Computed values

According to DFT-r2SCAN, a (0001)-oriented surface of B2 Ca3 Ni6 Si1 [R-3m] (remark: on (0001), S nearest to Ca, H to Si) has a r2SCAN E_act for H2S_ads dissociation of 0.00 eV and a r2SCAN TS energy for H2S dissociation relative to the gas-phase molecule and clean surface of -0.596 eV.